Simulation summary

- Fr2PtCl6 in Fm-3m, Br(Cl), 1 in every 24 substituted: DFT-PBEsol substitutional energy 0.20 eV
- ScGe in C2/c, Sn substituting for Ge, 1 in 14: MACE-MPA-0 (machine-learned potential) substitutional energy 0.69 eV
- L12 Pt3In, Fe(In), 1 in every 8 substituted: r2SCAN+rVV10 substitutional energy 0.71 eV
- SrMg2PtGe in I4mm, Ag(Mg), 1 in every 10 substituted: r2SCAN+rVV10 substitutional energy 0.82 eV
- scandium(III) telluride in P-1, As(Te) (4-fold site), 1 in every 18 substituted: MACE-MPA-0 (machine-learned potential) substitutional energy 0.91 eV
- RuNi2Al3 in P-3m1, Ge substituting for Al (next to 6 Ni and 2 Ru), 1 in 18: DFT-PBEsol substitutional energy 0.92 eV
- CdSnAsSb in R3m, Li(Cd), 1 in every 7 substituted: hybrid DFT (HSE06) substitutional energy 0.18 eV
- hexagonal magnesium diboride, S(B), 1 in every 48 substituted: DFT (r2SCAN) substitutional energy -0.19 eV